Computed values

1. C4H10Te (space group P1): HSE06+D3(BJ) electron band mass 0.76 mₑ
2. CsLiHgTe2 (space group I-4m2): AM05 electron band mass 0.13 mₑ
3. ordered Mg0.25Zn0.75HfN2 (space group C2): revTPSS electron band mass 0.63 mₑ
4. Sr2Ca2Bi2Se (space group I4/mmm): OFR2 electron band mass 0.08 mₑ
5. GaBr2I (space group C2/m), pressure: 4 GPa: r2SCAN+D3(BJ) (remark: doubtful) electron band mass 1.33 mₑ
6. Na3Sr3Sb2Bi (space group P-62m): rVV10+U+SOC electron band mass 0.08 mₑ
7. MgC2 (space group C2/m): MS2 electron band mass 0.46 mₑ
8. Ba3SSe2 (space group Immm), +1.5% [001]/[100] shear strain: vdW-DF-C09 (remark: doubtful) electron band mass 0.39 mₑ
9. Ba2AgSbO6 (space group I4/m), uniaxial strain ∥ [001]: +1.2%: DFT-PBEsol (remark: doubtful) electron band mass 1.87 mₑ
10. BiTlF6 (space group Fm-3m), uniaxial strain ∥ [001]: -2.4%: HLE17 electron band mass 0.50 mₑ
11. Li7TaO6 (space group R3): hybrid DFT (HSE06) (remark: doubtful) electron band mass 2.41 mₑ
12. PdO2F2 (space group P-1): rev-vdW-DF2 electron band mass 2.10 mₑ
13. La4PtO8 (space group Cmmm), on the lattice of La4NiO8: DFT (r2SCAN) electron band mass 0.57 mₑ
14. 2H-BaNiO3, ε_biax = +2% in the (0001) plane: DFT-PBEsol electron band mass 1.41 mₑ
15. CsIrS2 (space group R3m): DFT (r2SCAN) electron band mass 0.50 mₑ
16. Sc4In3N7 (space group I4/mmm): mBEEF electron band mass 0.37 mₑ
17. ordered Mg0.4Cd0.4Zn0.2Te (space group Cm): DFT (r2SCAN) electron band mass 0.15 mₑ
18. C4H3BrN2 (space group P2_1/c), pressure: 1 GPa: r2SCAN+D3(BJ) electron band mass 5.11 mₑ
19. monoclinic CBr4 (space group C2/c), pressure: 6 GPa: r2SCAN+D3(BJ) electron band mass 1.55 mₑ
20. HfZr2Se6 (space group P-31c), ε_biax = +2% in the (0001) plane: rev-vdW-DF2 (remark: doubtful: the gap is so narrow that the bands may be inverted) electron band mass 0.52 mₑ
21. LiLa2FeO6 (space group R-3), ε_biax = -3% in the (11-20) plane: hybrid DFT (HSE06) (remark: not the ground state; doubtful) electron band mass 1.48 mₑ
22. Rb4NaInLi2Te4 (space group I-42m): TASK electron band mass 0.81 mₑ
23. CsCrTe2 (space group R3m), +1% biaxial (0001) strain at constant perpendicular cell length: DFT (r2SCAN) electron band mass 0.35 mₑ
24. ordered GaTe0.5Se0.5 (space group P3m1): rev-vdW-DF2 (remark: doubtful: the gap is so narrow that the bands may be inverted) electron band mass 0.06 mₑ